band alignment (HSE06, as a correction to r2SCAN+rVV10) run on Bi2O6S (10-1) in C2/c (remark: about 0.9 eV less on a face of like energy) finished: barrier for electrons from rutile TiO2 by HSE06 at the most stable face = 2.48 eV